Computed values

## SrMgPdSi2(100) [I-4m2, tetragonal], 4.2 Å thick
mBEEF results
work function: 2.83 eV

## TiS2, point defect Ta_Ti in a sheet, x_Ta = 25%
LDA results
work function: 5.70 eV

## RuAsSe(001) [P2_1, monoclinic], 8.5 Å thick
r2SCAN+rVV10 results
work function: 4.99 eV

## YNi6Ge6(10-11) [P6/mmm, hexagonal], 11.5 Å thick
HSE06 results
work function: 4.75 eV

## Ni2SnTe2 [P6_3/mmc, hexagonal], two-dimensional crystal, number of layers: 2
TM results
work function: 4.88 eV

## Au2SnSb(11-20) [R3m, rhombohedral], 8.3 Å thick
MS-B86bl results
work function: 4.17 eV

## ScAl2(11-20) [P6/mmm, hexagonal], 6.7 Å thick
r²SCAN results
work function: 4.30 eV

## BaAgF6(010) [C2/m, monoclinic], 7.7 Å thick
HSE06 results
remark: doubtful
work function: 8.43 eV